DFT results

[r²SCAN+rVV10] CaF2(111) [Fm-3m] with a SrSn(010) [Cmcm] overlayer: shortest nearest-neighbor distance across the interface = 2.47 angstrom, interface dipole potential = 0.355 eV